According to TM, a neutral Te-on-Se antisite (site 1 of 3) in W2Se3Te in P-6m2 (36-atom cell, from the pure elements) (remark: doubtful: it includes the strain energy of another functional's geometry) has an E_f of 0.68 eV.

According to PET-OMAD-S (machine-learned potential), neutral interstitial rhodium (Rh_i) in Ba4RhO in P2/m (24-atom cell, from the pure elements) has an E_f of 0.26 eV.